Computed values

Within r²SCAN linear response, Monte Carlo, CrS (C2/c) is found to have an antiferromagnetic ordering temperature T_N from linear-response exchange parameters of 498 K. Measurements on CrS (C2/c) find a Néel temperature of 180 °C (monoclinic).